At the r2SCAN+rVV10 level, an O atom (bonded to O, and to O of the surface) of intact adsorbed O3 on clean m-HfO2(001) (coverage 0.95 per nm²) (remark: the surface is metastable, as it has a lower form; at best metastable, as a reacted form is lower; a bond of the surface opens) shows an O–O bond length of 1.32 angstrom, an oxygen–oxygen bond length to the surface of 1.47 angstrom and a height h above the top non-H atom of the adsorbate-free slab of 1.1 angstrom.
At the r2SCAN+rVV10 level, Zr adatom on a free-standing 1H-MoSe2 monolayer with two neighbouring V_Se2 column vacancies, top and bottom Se missing in each (at the transition state for passing through) shows an E_def of the sheet of 0.91 eV.
At the r²SCAN level, cleavage along the (111) plane of lead selenide (space group Fm-3m) (with a stepped cut in a cell of 4.37 × 7.57 Å) (remark: not checked against measurements; may depend on the slab's thickness) shows a work of cleavage into two relaxed surfaces with the energetically most favourable structure found at the r2SCAN level of 0.756 J/m^2.
According to RPBE on r2SCAN geometries, a Ge-on-N substitution (GeN) in zirconium nitride (space group Fm-3m) (remark: not checked against measurements) has a heat of solution of germanium (references: bulk Ge, N2) of 5.34 eV.